Q: What does PBEsol (partly with r²SCAN force constants) + T-matrix and Boltzmann transport give for Cu on the Si site in 4H-silicon carbide [P6_3mc] (4H structure, hexagonal Si lattice site, charge-neutral, spin moment 3 μ_B, orientation-averaged) (remark: the same calculation in r2SCAN missed its lab check; leaves out scattering by the defect's spin or reorientation; from a small supercell, whose images affect the defect strongly)?
A: The lattice thermal conductivity at 300 K (1e17 defects/cm³) is 423 W/(m K), the lattice thermal conductivity at 300 K (1e18 defects/cm³) is 403 W/(m K), the lattice thermal conductivity at 300 K (1e19 defects/cm³) is 326 W/(m K) and the lattice thermal conductivity at 300 K (1e20 defects/cm³) is 186 W/(m K).